At the r²SCAN level, monoclinic Ag2 Pd1 Zn4 in P2/m, no. 10 shows an elastic constant (C11) of 168 GPa, an elastic constant (C12) of 78.6 GPa, an elastic constant (C13) of 87.1 GPa, an elastic constant (C22) of 129 GPa, an elastic constant (C23) of 79.4 GPa and an elastic constant (C33) of 156 GPa.

According to r²SCAN, Ca3AlAs3 in Pnma has an elastic constant (C11) of 80.0 GPa, an elastic constant (C12) of 34.1 GPa, an elastic constant (C13) of 28.0 GPa, an elastic constant (C22) of 114 GPa, an elastic constant (C23) of 28.1 GPa and an elastic constant (C33) of 82.8 GPa.